[DFT (r2SCAN)] Mn₂IrB₂ (manganese iridium boride) (Cmmm): bulk elastic modulus = 230 GPa
[DFT (r2SCAN)] Ti4C3 (Pm-3m): net spin moment = 0.00 μB per atom
[DFT (r2SCAN)] MgCd₄O₅ (magnesium cadmium oxide) (C2/m): ρ = 7.46 g/cc, formation energy ΔEcp relative to the most competing phases = 44 meV per atom, cohesive energy of the solid = 3.58 eV per atom
[r2SCAN+rVV10] Cd₄Se₃S (Pmn2₁): ρ = 5.42 g/cc, formation energy ΔEcp relative to the most competing phases = 2 meV per atom, cohesive energy of the solid = 2.80 eV per atom
[DFT (r2SCAN)] Fe9GaGe2 (P63/mmc): formation energy per atom = -0.06 eV per atom
[r2SCAN+rVV10] KGe₃As₃ (C2/m): elastic shear modulus = 12 GPa, tensile modulus = 30 GPa
[DFT (r2SCAN)] Hf₂NbC₂ (hafnium niobium carbide) (C2/c), (010) surface: work function = 2.71 eV
[r2SCAN+rVV10] Ta-Ga-Al compound Ta₂Ga₅Al (P2₁): net spin moment = 0.00 μB per atom